With PBEsol, we obtain for arsenopyrite-type IrN2 (010) (t_film = 4.9 Å) a WF of 5.68 eV.
Calculations on RhCoAs2 (010) in P21/m, No. 11 (t_film = 5.3 Å) with PBEsol yield a WF of 4.90 eV.
Calculations on a thin film exposing the (110) face of SnNi2Nb (≈11 Å thick, Sn → Al substitution at the outermost Sn sites) with PBEsol yield a WF of 4.49 eV.
With PBEsol+D3, we obtain for SnTe3 (100) in P4/nmm, No. 129 (t_film = 4.4 Å) (remark: doubtful) a WF of 3.91 eV.
Calculations on Sn2InY2 (100) in P4/mbm, No. 127 (t_film = 11.6 Å) with HISS yield a WF of 3.38 eV.
Calculations on CuAuNi2 (110) in P4mm, No. 99 (t_film = 7.7 Å) with HSE06 (remark: doubtful) yield a WF of 4.37 eV.
With PBEsol, we obtain for MoScB2 (010) in Amm2, No. 38 (t_film = 6.5 Å) a WF of 3.69 eV.
Calculations on Sn2AsTe (11-20) in R3m, No. 160 (t_film = 4.1 Å) with HSE06 yield a WF of 4.75 eV.
Calculations on Ir3Ru (11-20) in R-3m, No. 166 (t_film = 5.4 Å) with LDA yield a WF of 4.82 eV.
With vdW-DF3-opt1, we obtain for IrCaSr2 (010) in Pnma, No. 62 (t_film = 14.5 Å) (remark: doubtful: the k-mesh, or the interpolation on it, may be too coarse) a WF of 2.65 eV.
With r²SCAN, we obtain for NiYGe2 (100) in Cmcm, No. 63 (t_film = 6.1 Å) a WF of 4.25 eV.
With PBEsol, we obtain for Ga2Ti (001) in I41/amd, No. 141 (t_film = 18.1 Å) a WF of 4.11 eV.
With HISS+SOC, we obtain for the (001) surface of CuIn2Sb2 in P21/c (5.6 Å film) a WF of 4.07 eV.
Calculations on the (001) surface of Mg2YAu in Cmcm (12.0 Å film) with HSE06 yield a WF of 3.23 eV.
Calculations on Al4CoRu3 (100) in I4/mmm, No. 139 (t_film = 6.2 Å) with vdW-DF-cx yield a WF of 4.70 eV.
Calculations on Co2IrCr (001) in Cmcm, No. 63 (t_film = 6.0 Å) with PBEsol (remark: doubtful) yield a WF of 5.21 eV.
With rev-vdW-DF2, we obtain for the (001) surface of Ni4CuSe8 in F-43m (14.8 Å film) a WF of 5.40 eV.
With LDA, we obtain for Ni4Ir (100) in I4/m, No. 87 (t_film = 8.4 Å) (remark: doubtful) a WF of 4.95 eV.
Calculations on a thin film exposing the (001) face of CrW (roughly 12 angstroms thick) with PBEsol yield a WF of 4.38 eV.
With HISS, we obtain for PdMg2 (100) in I4/mcm, No. 140 (t_film = 9.5 Å) a WF of 3.31 eV.
Calculations on Al5Cu4Rh (110) in P4/m, No. 83 (t_film = 9.3 Å) with r2SCAN+rVV10 yield a WF of 4.33 eV.
With r²SCAN, we obtain for Mo2W2Ta3 (001) in P-1, No. 2 (t_film = 11.9 Å) a WF of 4.40 eV.
With PBEsol, we obtain for a thin film exposing the (111) face of Sn3Yb (≈11 Å thick, Sn → Ge substitution at the outermost Sn sites) a WF of 3.67 eV.
Calculations on the (11-20) surface of VW2CN2 in P-6m2 (5.7 Å film) with HSE06 yield a WF of 4.77 eV.